Simulation summary

Calculations on CuAg2PS4 (space group Aem2) with HSE06 yield a V/N of 20.3 A^3/atom.